DFT results

r²SCAN predicts that an O atom (bonded to 2 In and 2 Zn at 1.94 to 2.41 Å) in amorphous InGaZnO4 with a low mass density of 5.24 g cm⁻³ (melt-quench model no. 4, without defects) (remark: such values missed their lab check; a learned potential made the glass) has a ¹⁷O C_Q of 2.62 MHz and an EFG tensor asymmetry of 0.34.
LDA gives wurtzite AlN containing 25 at.% indium relative to total cations (0 GPa, Al36In12N48 quasirandom supercell, single configuration) (remark: the same calculation in r2SCAN+rVV10 missed its lab check) an ε∞ (E ⊥ c) of 5.10 and a high-frequency dielectric constant parallel to the c axis of 5.34.
optB86b-vdW gives monolayer H-MoTe2 on a polar monolayer of α-In2Se3 (2×2 on √3×√3 cells, rotated by 30°, the polar layer strained to fit, the polar layer's dipole away from H-MoTe2, which lies on its sixfold side) (remark: not checked against measurements; rough, as the gap is nearly or fully closed) an interlayer binding energy of 19.48 meV/Å² and an interlayer gap Δz between the interfacial atomic planes of 3.480 Å.
r2SCAN+rVV10//rev-vdW-DF2 predicts that eta-Mo4O11 (remark: not checked against measurements; has imaginary modes; its phonons are doubtful) has a ΔfH at T = 298 K, harmonic, referenced to Mo(s) + O2(g) at p(O2) = 1 bar of -2.109 eV atom⁻¹.